DFT results

* amorphous Al2O3 with 7.2 OH per nm², Al atom (bonded to 3 C, and to O of the surface) of intact adsorbed AlEt3, coverage 0.90 per nm²: r2SCAN ΔSCF on r2SCAN+rVV10 geometries (remark: its lab check passed, but had no case like this; one small patch, and a learned potential made the glass; the surface is metastable, as it has a lower form) core-level Al 2p3/2 binding-energy shift (relative to the substrate's own line) -2.33 eV, initial-state part of the Al 2p3/2 shift (relative to the substrate's own line) -2.24 eV, final-state (screening) part of the Al 2p3/2 shift (relative to the substrate's own line) -0.09 eV